Calculated properties

hydroxylated (0001) slab of hexagonal La₂O₃ (OH coverage: 10.0 nm⁻²), surface O atom (bonded to 2 La, and to Zr of the adsorbate; level with the adsorbate-free surface's top heavy atom) beside the adsorbed product of the step O-H* + ZrCp(NMe2)3 → O-Zr(C5H5)(NMe2)2* + HNMe2, coverage = 0.83/nm2 / r2SCAN ΔSCF on r2SCAN+rVV10 geometries (remark: its lab check passed, but had no case like this; one of several forms of this termination; the surface is metastable, as it has a lower form; the substrate's O line converged slowly; the product may have lower forms) / initial-state part of the O 1s shift (relative to the substrate's own line) 0.46 eV
YCu2Si2 (I4/mmm), (110) top surface, current along [1-10], single crystal with fully diffuse surfaces / r2SCAN + a Boltzmann size-effect model (remark: not checked against measurements; its bulk resistivity comes from a calculation that missed its lab check) / thin-film resistivity at 295 K (5 nm thick) 21.8 μΩ cm / thin-film resistivity at 295 K (10 nm thick) 16.2 μΩ cm / thin-film resistivity at 295 K (20 nm thick) 13.0 μΩ cm
gaseous YCl2, name: yttrium dichloride / PBE0-D3(BJ)//ωB97X-D3(BJ) (remark: not checked against measurements) / vertical ionization energy 6.71 eV / adiabatic ionization energy 6.57 eV / vertical electron affinity 1.29 eV / adiabatic electron affinity 1.36 eV / anion vertical detachment energy 1.53 eV
an isolated pair of neutral I and Ba atoms, lowest electronic state found, the interaction energy over the bare nuclei's repulsion / scalar-relativistic r2SCAN (remark: not checked against measurements) / screening function (2.4 Å apart) -5.16e-05 / screening function (2.6 Å apart) -0.000169